First-principles data

| crystal | system | functional | remark | E_ads of the molecule (negative = bound) [eV] |
|---|---|---|---|---|
| clean (110) surface of tungsten | Mo(CO)6 adsorbed on a full inhibitor layer of trimethoxy(phenyl)silane (bound by SiPh(OMe)3 → SiC9H13O3* + ½ H2; 1.3 per nm²), less one molecule per cell,, 1.48 nm² supercell | r2SCAN+rVV10 | not checked against measurements; the adsorbed molecule has taken so much charge that it has all but reacted | -5.23 |
| clean (111) surface of copper | (2,4-dimethylpentadienyl)(ethylcyclopentadienyl)ruthenium adsorbed on a full inhibitor layer of acetic acid (bound by AcOH → C2H3O2* + ½ H2; 6.7 per nm²), less one molecule per cell,, 1.48 nm² supercell | optB88-vdW//r2SCAN+rVV10 | not checked against measurements | -0.90 |